Simulation summary

Within r2SCAN, N at the Σ11 [1-10] symmetric tilt grain boundary with (113) boundary plane in fcc Rh (at interstitial sites, 1.19 atoms nm⁻² of solute) is found to have a shortest N–Rh interatomic distance of 1.91 Å, a Bader charge of the N solute of -0.87 e and an expansion normal to the boundary relative to the clean boundary of 0.06 Å.